Simulation summary

Task: estimate the RPBE result for rhombohedral SnMn<sub>3</sub>P (space group R-3m) (remark: doubtful: it includes the strain energy of another functional's geometry).
Answer: E<sub>f</sub> 0.0 eV per atom

Experiment gives Nb2O5 (phase not stated) a formation enthalpy of -1905.8 kJ/mol.
Q: What does PBE+D2 give for ζ-niobium pentoxide (remark: doubtful: it includes the strain energy of another functional's geometry)?
A: The E<sub>f</sub> is -2.7 eV per atom.

Q: What does MS2 give for D022-Ga<sub>3</sub>Ti (remark: doubtful: it includes the strain energy of another functional's geometry)?
A: The E<sub>f</sub> is -0.5 eV per atom.

Q: What does DFT (PBEsol) give for orthorhombic Zr<sub>2</sub>HfGeO<sub>8</sub> (space group Amm2)?
A: The E<sub>f</sub> is -3.0 eV per atom.

Q: What does PBE+U give for Na3AgFeO3 (space group Cc)?
A: The E<sub>f</sub> is -1.3 eV per atom.

Task: estimate the SCAN result for rhombohedral Hg<sub>2</sub>AsCl (space group R3m) (remark: doubtful: it includes the strain energy of another functional's geometry).
Answer: E<sub>f</sub> -0.2 eV per atom

Q: What does DFT (r2SCAN) give for orthorhombic WZrGe<sub>2</sub> (space group Pmmn) (remark: doubtful: it includes the strain energy of another functional's geometry)?
A: The E<sub>f</sub> is -0.1 eV per atom.

Q: What does DFT (PBEsol) give for tetragonal SnHfSrPbO<sub>6</sub> (space group P4/mmm)?
A: The E<sub>f</sub> is -2.5 eV per atom.